- wurtzite ZnO (P63mc), Rh on Zn's site, neutral, 3 unpaired electrons, 1e20 defects/cm³: PBEsol (partly with r2SCAN force constants) + T-matrix and Boltzmann transport (remark: the same calculation in r2SCAN missed its lab check; leaves out scattering by the defect's spin or reorientation; the longest shear waves are probably too slow) average defect scattering rate of 0.5 THz phonons from mass contrast alone 0.0043 ns⁻¹, average defect scattering rate of 1 THz phonons from mass contrast alone 0.072 ns⁻¹